Computed values

formula & system & theory & remark & E_th (thermochemical, 0 K) [eV] \\
\hline
gas-phase dissociative electron attachment e⁻ + Cr(CO)5(NCMe) → Cr(CO)5⁻ + MeCN & NCMe: acetonitrile & PBE0-D3(BJ)//ωB97X-D3(BJ) & not checked against measurements & -0.88 \\
gas-phase dissociative electron attachment e⁻ + ZrCl3(hmds) → ZrCl2(hmds)⁻ + Cl & hmds: bis(trimethylsilyl)amido & ωB97M-V//ωB97X-D3(BJ) & not checked against measurements & 3.88 \\
gas-phase dissociative ionization e⁻ + P(NMe2)3 → P(NMe2)2 + NMe2⁺ (rearranged) + 2 e⁻ & - & PBE0-D3(BJ)//ωB97X-D3(BJ) & not checked against measurements & 8.66 \\
gas-phase dissociative electron attachment e⁻ + SbMe2(OiPr) → SbMe2⁻ + OiPr & - & r2SCAN-D4//ωB97X-D3(BJ) & not checked against measurements & 2.09 \\
gas-phase dissociative ionization e⁻ + AsCl2(OiPr) → AsCl2 + OiPr⁺ (rearranged) + 2 e⁻ & - & B2GP-PLYP-D3(BJ)//ωB97X-D3(BJ) & not checked against measurements & 8.92 \\
the gas-phase dissociative ionization e⁻ + Cu(nacnac)(PF3) → Cu(PF3) + nacnac⁺ (rearranged) + 2 e⁻ & nacnac: N,N'-dimethyl-2,4-pentanediiminato & r2SCAN-D4//ωB97X-D3(BJ) & not checked against measurements & 9.17 \\
electron-induced cleavage of a free Cr(CO)₄(NH₃) molecule into neutral Cr(CO)₃(NH₃), the CO⁺ fragment ion and 2 outgoing electrons & - & B2GP-PLYP-D3(BJ)//ωB97X-D3(BJ) & not checked against measurements & 15.77 \\
gas-phase dissociative ionization e⁻ + SnCl3(NMe2) → SnCl3 + NMe2⁺ (rearranged) + 2 e⁻ & - & ωB97M-V//ωB97X-D3(BJ) & not checked against measurements & 8.23 \\
gas-phase dissociative ionization e⁻ + HfEt(NMe2) → HfEt + NMe2⁺ (rearranged) + 2 e⁻ & - & PBE0-D3(BJ)//ωB97X-D3(BJ) & not checked against measurements; the spin-orbit correction may lower a closed shell slightly too much & 9.79 \\
gas-phase dissociative electron attachment e⁻ + GaPhCl2 → GaPhCl + Cl⁻ & - & CCSD(T)//ωB97X-D3(BJ) & not checked against measurements & 0.92 \\
gas-phase electron-impact process AlF₃·py + e⁻ → AlF₃ + py⁺ + 2 e⁻ & py: pyridine & CCSD(T)//ωB97X-D3(BJ) & not checked against measurements & 11.03 \\
gas-phase dissociative ionization e⁻ + SiCl3(StBu) → SiCl2(StBu) + Cl⁺ + 2 e⁻ & - & CCSD(T)//ωB97X-D3(BJ) & not checked against measurements & 17.52 \\